Crystal & System & Theory & Remark & Shortest axis of the pseudocubic unit cell [Å] & Pseudocubic lattice parameter bpc, with apc ≤ bpc ≤ cpc [Å] & Long-axis lattice parameter of the pseudocubic cell [Å] \\
\hline
vacancy-compensated Ca-doped HfO2 in the antipolar Pbca structure, 3.12% Ca on cation sites, 1.56% V_O on O sites & on a (001) polar-phase template at +3% epitaxial strain, in its own energetically favored orientation, one Hf31CaO63 quasirandom configuration & LDA & not checked against measurements & 4.838 & 5.130 & 5.341 \\
antipolar orthorhombic (Pbca) HfO2 with Ti on 6.25% of the cation sites & clamped to the polar phase's (001) plane at -2% biaxial strain, in its own lowest orientation, one quasi-random Hf30Ti2O64 cell & r2SCAN+rVV10 & not checked against measurements & 4.899 & 5.118 & 5.207 \\
aluminum-doped HfO2 in the polar Pca2_1 phase, Al on 6.25% of cation sites with compensating V_O on 1.56% of O sites & on a (111) polar-phase template at +1% epitaxial strain, in its own energetically favored orientation, one Hf30Al2O63 quasirandom configuration & r2SCAN & not checked against measurements & 5.021 & 5.055 & 5.274 \\
La/Al co-doped o-HfO2 (nonpolar Pbcn, 3.12 cation% La, 3.12 cation% Al, 1.56% of O sites vacant for charge compensation) & cell and ions relaxed to zero stress, single Hf30LaAlO63 SQS cell & r2SCAN+rVV10 & not checked against measurements & 4.922 & 5.187 & 5.654 \\
vacancy-compensated Ni-doped HfO2 in the antipolar Pbca structure, 6.25% Ni on cation sites, 3.12% V_O on O sites & cell and ions relaxed to zero stress, single Hf30Ni2O62 SQS cell & r2SCAN & not checked against measurements & 4.998 & 5.078 & 5.211 \\
orthorhombic antipolar polymorph of ZrO2 with Pbca symmetry & epitaxial constraint: polar phase (111), biaxial strain -1%, orientation chosen by lowest energy for this phase & r2SCAN & not checked against measurements & 5.035 & 5.081 & 5.255 \\
P21/c HfO2 with 6.25% of the cations replaced by Al and 6.25% by Nb & on a (001) polar-phase template at +2% epitaxial strain, in its own energetically favored orientation, one Hf28Al2Nb2O64 quasirandom configuration & r2SCAN+rVV10 & not checked against measurements & 5.076 & 5.079 & 5.339 \\
O-deficient, Be-doped monoclinic Hf0.5Zr0.5O2 (P21/c), 3.12% of cation sites holding Be and 1.56% of O sites empty for charge neutrality & on a (111) polar-phase template at 0% epitaxial strain, in its own energetically favored orientation, one Zr16Hf15BeO63 quasirandom configuration & PBEsol & not checked against measurements; the monoclinic phase is strongly distorted & 5.078 & 5.164 & 5.375 \\
Ce-substituted HfO2 with the tetragonal P42/nmc structure and an Ce cation fraction of 12.5% & on a (001) polar-phase template at +2% epitaxial strain, in its own energetically favored orientation, one Hf28Ce4O64 quasirandom configuration & LDA & not checked against measurements; the tetragonal cell is distorted, and is tetragonal only on average & 5.102 & 5.133 & 5.322 \\
O-deficient, Mn-doped monoclinic HfO2 (P21/c), 3.12% of cation sites holding Mn and 1.56% of O sites empty for charge neutrality & cell and ions relaxed to zero stress, single Hf31MnO63 SQS cell & r2SCAN+rVV10 & not checked against measurements & 5.096 & 5.177 & 5.266 \\
monoclinic (P21/c) Hf0.5Zr0.5O2 with La on 12.5% of the cation sites, Ti on 6.25% of the cation sites and compensating vacancies on 3.12% of the O sites & stress-free, one quasi-random Hf13Zr13La4Ti2O62 cell & r2SCAN+rVV10 & not checked against measurements & 5.164 & 5.213 & 5.341 \\
Pbcn-HfO2 containing 3.12 at.% Gd (cation basis) and 1.56 at.% F (anion basis) & cell and ions relaxed to zero stress, single Hf31GdO63F SQS cell & LDA & not checked against measurements & 4.906 & 5.153 & 5.638 \\
non-polar orthorhombic (Pbcn) HfO2 with Co on 6.25% of the cation sites and compensating vacancies on 3.12% of the O sites & stress-free, one quasi-random Hf30Co2O62 cell & r2SCAN+rVV10 & not checked against measurements & 4.899 & 5.205 & 5.693 \\
tetragonal (P42/nmc) Hf0.5Zr0.5O2 with Ce on 25% of the cation sites & stress-free, one quasi-random Hf12Zr12Ce8O64 cell & PBEsol & - & 5.146 & 5.155 & 5.239 \\
tetragonal (P42/nmc) Hf0.5Zr0.5O2 with Nb on 12.5% of the cation sites and N on 6.25% of the anion sites & stress-free, one quasi-random Hf14Zr14Nb4O60N4 cell & HSE06 & not checked against measurements; the tetragonal cell is distorted, and is tetragonal only on average & 5.066 & 5.068 & 5.232 \\
tetragonal (P42/nmc) Hf0.5Zr0.5O2 with Ba on 3.12% of the cation sites and compensating vacancies on 1.56% of the O sites & clamped to the polar phase's (001) plane at +1% biaxial strain, in its own lowest orientation, one quasi-random Zr16Hf15BaO63 cell & PBEsol & not checked against measurements; the tetragonal cell is distorted, and is tetragonal only on average & 5.088 & 5.095 & 5.315 \\